We ran BEEF-vdW on HfZrNb4Al8 (P4/mmm) and found that its density of states N(E) averaged over approximately E_F ± 0.4 eV is 0.446 states/eV per atom and its mixing energy relative to ZrNb2Al4 and HfNb2Al4 in the I4/mmm structure is -0.050 meV atom⁻¹.
We ran optB88-vdW on a (110) slab of W3GeSi5 (I4mm) (d_slab = 9.1 Å) and found that its density of states N(E) averaged over approximately E_F ± 0.2 eV is 0.484 states/eV per atom.
When Si substituting for P in InAl4PAs4 (Cm) (1 in 5) is calculated with HSE06 (remark: doubtful: it includes the strain energy of another functional's geometry), the energy of substitution is 2.72 eV.
We ran PBEsol on a (11-20) slab of PdPt2NiGe2 (P3m1) (d_slab = 6.0 Å) and found that its density of states N(E) averaged over approximately E_F ± 0.2 eV is 0.697 states/eV per atom.
When the (11-20) surface of SrCaAu2Zn2 (P-3m1) (11.3 Å film) is calculated with PBEsol, the E_vac − E_F is 3.44 eV.
When neutral C_{i} in Fe3Sn7 (Im-3m) (supercell size: 40 atoms, chemical potential limit: Sn-rich) is calculated with LDA, the E_f is 2.68 eV.
When a (110) slab of CoNiAs (F-43m) (d_slab = 9.5 Å) is calculated with WC, the E_vac − E_F is 4.62 eV.
When a 2D form of 1T-TiSSe (P3m1) (1 layer thick) is calculated with PET-OMAD-S (machine-learned potential) (remark: doubtful: it includes the strain energy of another functional's geometry), the heat of formation is -1.24 eV per atom.